Calculated properties

| Compound | Symmetry | System | Method | Remark | Result |
|---|---|---|---|---|---|
| 0°-aligned CdCl<sub>2</sub>-on-ZrSe<sub>2</sub> heterobilayer with AbC-BcA stacking order | - | sites lettered from the bottom, anions in capitals, strained to a common lattice | rev-vdW-DF2 | not checked against measurements | valence band maximum relative to the vacuum above -5.770 eV; conduction band minimum relative to the vacuum above -5.296 eV |
| epitaxial Al<sub>0.25</sub>Ga<sub>0.75</sub>N on GaN(0001) with no misfit strain relaxation | - | N atom (bonded to 4 Ga at 1.95 to 2.00 Å; 3.1 Å from the defect's centre; 6.2 Å into the GaN from the interface at the N face (000-1) of GaN) at an N vacancy (charge 0; spin moment 1 μB; 6.2 Å into the GaN from the interface at the N face (000-1) of GaN) in a stack | PBEsol ΔSCF on HSE06 geometries | atoms' shifts narrowly missed their lab check; one small model of the interface; the alloy is an ordered stand-in | initial-state part of the N 1s shift (relative to the mean line inside the GaN without the defect) 0.15 eV; final-state (screening) part of the N 1s shift (relative to the mean line inside the GaN without the defect) -0.15 eV |
| clean β-Si<sub>3</sub>N<sub>4</sub>(0001) surface | - | Mg atom (bonded to C, and to 3 N of the surface) of adsorbed MgCp2 (with a ligand detached from its metal), coverage 0.67 per nm² | r2SCAN+rVV10 | the surface is metastable, as it has a lower form; partly dissociated, with a bond stretched by over 18%; at best metastable, as a reacted form is lower | bond length Mg-C 2.50 Å; shortest bond length Mg-N (to the surface) 2.14 Å; longest bond length Mg-N (to the surface) 2.50 Å; height above the adsorbate-free surface's top heavy atom 0.7 Å |
| gaseous RhBr | - | name: rhodium monobromide | binary-encounter-Bethe (BEB) theory on G0W0 levels//ωB97X-D3(BJ) | not checked against measurements | total electron-impact ionization cross section at 70 eV 11.4 Å²; total electron-impact ionization cross section at 100 eV 10.9 Å²; total electron-impact ionization cross section at 200 eV 8.57 Å²; total electron-impact ionization cross section at 500 eV 5.02 Å²; total electron-impact ionization cross section at 1000 eV 3.04 Å² |
| COH* dissociation into OH* and C* on Ir(100) | - | - | harmonic transition-state theory on r2SCAN+rVV10//rev-vdW-DF2 | the same calculation in rev-vdW-DF2 missed its lab check on barriers | log10 of the forward rate constant in s⁻¹ (200 °C) -2.3; log10 of the forward rate constant in s⁻¹ (300 °C) 0.2; log10 of the forward rate constant in s⁻¹ (400 °C) 2.0; log10 of the backward rate constant in s⁻¹ (300 °C, per site at unit coverages) -1.8 |
| amorphous In-Ga-Zn oxide (In:Ga:Zn = 2:3:1) | - | O atom (bonded to 1 In and 3 Ga; 3.41 Å from the defect) at an O vacancy (charge +2; the missing O was bonded to 1 In and 2 Ga; nearest metals Ga at 1.9 Å, Ga at 2.3 Å, In at 2.5 Å, In at 3.0 Å and Ga at 3.2 Å) | HSE06 on r2SCAN geometries | such values missed their lab check; a learned potential made the glass | quadrupole coupling C_Q of ¹⁷O 3.97 MHz |
| amorphous phase of InGaZnO<sub>4</sub> (3 K/ps quench) | - | O atom (bonded to 1 In, 1 Ga and 2 Zn at 1.88 to 2.20 Å), defect-free, quenched sample 6 | r2SCAN with semicore states | such values missed their lab check; a learned potential made the glass | quadrupole coupling C_Q of ¹⁷O 1.58 MHz |
| gaseous butylamine (BuNH2) | - | N atom (bonded to 2 H and C), isolated molecule | CCSD(T) with a fixed core hole on r2SCAN+rVV10 geometries | - | core-level N 1s binding-energy shift (relative to N bonded to 3 H in gaseous NH3) -0.70 eV |
| hydroxylated wurtzite ZnO(0001) (5.6 bridging OH/nm²) | - | surface O atom (bonded to 2 H and Zn; donating 2 H bonds to F; 0.6 Å above the adsorbate-free surface's top heavy atom) beside reacted NF3 (split into NO (with O from the slab, on O) and 3 × F (on Zn)), coverage 0.92 per nm² | PBEsol ΔSCF on r2SCAN+rVV10 geometries | its lab check passed, but had no case like this; the slab has an unscreened polarization field; the slab's own field lowers the top's lines by roughly 0.2 eV against the substrate's; other products may be lower | core-level O 1s binding energy (from the vacuum level of the adsorbate-free surface, calibrated to one measured line) 536.29 eV; core-level O 1s binding-energy shift (relative to the substrate's own line) 2.77 eV |
| α-cristobalite SiO2(101) with 4.9 single silanols per nm² | - | band of the O-H stretch of weakly hydrogen-bonded OH bonded to Si (the highest in wavenumber of 3 such; one mode per cell) at the reacting site after the step Hf-O-H* + HfCl4 → Hf-O-HfCl3* + HCl (earlier: HfCl4 binds at O-H and loses Cl as HCl, then H2O replaces the grafted group's Cl with OH, releasing HCl (three times)), 1.6 nm² cell | GGA-PBEsol | not checked against measurements; the product may have lower forms; rough, from few k-points | infrared intensity (per cell, summed over both in-plane directions) 250 km/mol |
| O vacancy near the interface of SiO<sub>2</sub> deposited on the polar faces of Al<sub>0.25</sub>Ga<sub>0.75</sub>N | - | 1.4 Å into the amorphous SiO2 from interface 1, the metal face, (0001), of Al0.25Ga0.75N against SiO2, at a site bonded to 1 Ga + 2 Si | HSE | one site in one model; a metastable level; includes a wider rearrangement of the stack; the carrier is trapped on other atoms nearby; not converged with the cell's size; this method missed its lab check | transition level above valence band of Al0.25Ga0.75N (+2/+1) 2.84 eV; transition level below conduction band of Al0.25Ga0.75N (+2/+1) 0.88 eV; transition level above valence band of amorphous SiO2 (+2/+1) 3.84 eV; transition level below conduction band of amorphous SiO2 (+2/+1) 3.63 eV; transition level above valence band of Al0.25Ga0.75N (+1/0) 2.81 eV; transition level below conduction band of Al0.25Ga0.75N (+1/0) 0.91 eV |
| P on Ge's site with added H near the interface of pseudomorphic Si0.5Ge0.5 on Si(001) | - | 3.5 Å into the Si0.5Ge0.5 from interface 1 | r²SCAN | one site in one model; the passivant doesn't stay bonded at the defect; this method missed its lab check | Si-H bond length (charge state 0) 1.583 Å; harmonic Si-H stretch wavenumber (charge state 0) 1571 cm-1; anharmonic Si-H stretch wavenumber (charge state 0) 1460 cm-1; harmonic Si-D stretch wavenumber (charge state 0) 1130 cm-1; anharmonic Si-D stretch wavenumber (charge state 0) 1072 cm-1 |
| hexagonal lanthanum oxide | - | zirconium substituting for lanthanum complexed with the oxygen self-interstitial, charge +2, spin 1/2, about C1 symmetry, nucleus: Zr with 6 O at 2.05 to 2.33 Å, part of the defect, 2.33 Å from the atom with the most spin | r2SCAN on HSE06 geometries | - | quadrupole coupling eQVzz/h of ⁹¹Zr -54.6 MHz; net spin on the atom (in its Voronoi cell) -0.010 electrons |
| uptake of one C<sub>4</sub>H<sub>6</sub>O<sub>4</sub> molecule by [Hf(OH)<sub>4</sub>(H<sub>2</sub>O)<sub>2</sub>](aq) to produce [Hf(C<sub>4</sub>H<sub>4</sub>O<sub>4</sub>)(OH)<sub>2</sub>(H<sub>2</sub>O)<sub>2</sub>](aq) with loss of 2 H<sub>2</sub>O | - | ligand, in any protonation state: succinate | PBE0-D3(BJ)/SMD//B3LYP-D4 with no outer waters | not checked against measurements, and ωB97M-V/SMD's mean absolute error on binding constants is 9.3 log units | log10 of the equilibrium constant at 25 °C 7.8 |
| α-PbO<sub>2</sub>-type TiO<sub>2</sub> with 1 Sr and 2 Ta both substituting for Ti per 16 formula units | - | lowest arrangement found, stress-free, space group P1 | r2SCAN+rVV10 | not checked against measurements; the α-PbO2-type cell is partly reconstructed; the α-PbO2-type cell's phonons weren't tested | shortest lattice constant 4.617 Å; middle lattice constant 4.971 Å; longest lattice constant 5.533 Å; volume per formula unit 31.73 Å³; largest displacement from an ideal site 0.78 Å |
| F-adsorbed Ru(10-10) (θ = 1.1 F/nm², initially adsorbate-free surface) | - | reaction 1/2 F2(g) → F(surface), 0.92 nm² cell | RPBE//r2SCAN+rVV10 | r2SCAN+rVV10 missed its lab check; r2SCAN+rVV10's magnetism here may be an artefact | mean reaction energy (from zero up to this coverage) -3.07 eV |
| monoclinic ZrO2 | P21/c | Tc on Zr's site, net spin 2 μB at charge -3 and 1 μB at charge -4, in a metastable form at charge -3 | r²SCAN | one charge is never the lowest (negative U); from an extrapolated curve; such values missed their lab check | relaxation energy (charge -4, from the geometry of charge -3) 1.62 eV |
| amorphous phase of In-Ga-Zn-O with 4:1:1 cation stoichiometry | - | O atom (bonded to 2 In and 1 Ga; 2.45 Å from the defect) at interstitial H (charge -1; as H on metal; nearest metals Ga at 1.6 Å, Zn at 1.8 Å, In at 2.5 Å, Zn at 2.7 Å and Ga at 3.1 Å) | HSE06 on r2SCAN geometries | such values missed their lab check; a learned potential made the glass; usually not the lowest form at this charge; includes a lasting rearrangement of the glass | quadrupole coupling C_Q of ¹⁷O 5.31 MHz |
| dangling bond of Si3≡Si• type near the Si(001)/HfSiO<sub>4</sub> interface | - | 0.5 Å into the Si from interface 2, the lower (001) face of Si against HfSiO4, total charge 0, reaction: Si-H + H′2 → Si-H′ + HH′ | RPBE + transition-state theory with a kT/h prefactor | one path at one site in one model; the same calculation in HSE06 missed its lab check | log10 of the zero-point-corrected forward rate per second (at 125 °C) -15.4; log10 of the zero-point-corrected forward rate per second (at 400 °C) -3.6; log10 of the zero-point-corrected reverse rate per second (at 125 °C) -16.3; log10 of the zero-point-corrected reverse rate per second (at 400 °C) -4.1 |
| an O vacancy with added N near the interface of amorphous SiO2 on amorphous InGaZnO4 | - | 3.3 Å into the amorphous InGaZnO4 from interface 1 | r²SCAN | one site in one model; one charge is only metastable; the glass itself may hold the carrier; the passivant doesn't stay bonded at the defect; includes a wider rearrangement of the stack; an unsure charge correction; the same calculation in HSE06 missed its lab check | transition level above valence band of amorphous InGaZnO4 (+5/+4) 2.33 eV |
| amorphous In-Ga-Zn oxide (In:Ga:Zn = 1:2:1) | - | mean spectrum of 8 random O atoms, defect-free, quenched sample 6, 1 eV broadening, energy scale calibrated to ZnO's measured peak | r2SCAN with half a core hole | not checked against measurements; a learned potential made the glass | peak cross-section of the O K-edge absorption (the only peak) 0.98 Mb |
| C-substituted BAs (F-43m, B-site dopant fraction 6.25%, dopant concentration 2.3×10²¹ cm⁻³) | - | periodic array of neutral dopants, at the undoped r2SCAN lattice, no spin-orbit coupling | LAK on r2SCAN geometries | the same calculation in HSE06 missed its lab check; the band is ill-defined at some k-points; the Fermi level is uncertain | Fermi level above the valence band edge 2.013 eV |
| V_O near the interface of orthorhombic Hf<sub>0.5</sub>Zr<sub>0.5</sub>O<sub>2</sub> with its (100) face on amorphous SiO<sub>2</sub> | - | 1.8 Å into the amorphous SiO2 from interface 1, total charge 0, reaction: Si-Si + HF → Si-F + H-Si | RPBE | one path at one site in one model; an end point may not be fully relaxed; may include a change elsewhere in the stack; not checked against measurements | forward barrier 1.73 eV |
| reactant-side complex (gas-phase ligand exchange, HfH<sub>3</sub>(CH<sub>3</sub>O) + AlH<sub>3</sub> → HfH<sub>4</sub> + AlH<sub>2</sub>(CH<sub>3</sub>O)) | - | singlet | ωB97X-D3(BJ) | - | Al-O distance (bond that the reaction forms) 4.09 Å; Al-O Mayer bond order (bond that the reaction forms) 0.00 |